Computed values

| compound | system | functional | remark | O 1s core ionization energy (relative to the vacuum level of the surface with no adsorbate, calibrated using one experimental peak) [eV] | O 1s chemical shift referenced to the substrate's own O 1s line [eV] |
|---|---|---|---|---|---|
| (-111)-oriented monoclinic HfO2 after surface hydroxylation (2.3 × 10¹⁴ terminal and 2.3 × 10¹⁴ bridging OH groups/cm²) | surface O atom (bonded to 2 Hf, and to S of the adsorbate; 0.9 Å below the adsorbate-free surface's top heavy atom) beside adsorbed atomic S, coverage 0.76 per nm² | PBEsol ΔSCF on r2SCAN+rVV10 geometries | its lab check passed, but had no case like this; a bond of the surface opens | 536.83 | 1.48 |